Simulation summary

Compound; Theory; Remark; Result
diffusion of the interstitial B along the Σ5 (210)[001] symmetric tilt grain boundary in fluorite NiSi2; RPBE; "not checked against measurements; a path might leave an antisite behind"; "migration barrier (along [001]) 1.51 eV; migration barrier (along [1-20]) 1.51 eV"
diffusion of the pair of substitutional Pt and a vacancy on Ni sites along the Σ5 (310)[001] symmetric tilt grain boundary in CsCl-type NiAl; DFT (PBEsol); "not checked against measurements; a path might leave an antisite behind; a lower path may exist"; "migration barrier (along [1-30]) 2.89 eV; migration barrier in the easiest direction minus the bulk's -1.20 eV; migration barrier in the easiest direction minus the bulk's, plus the segregation energy -1.73 eV"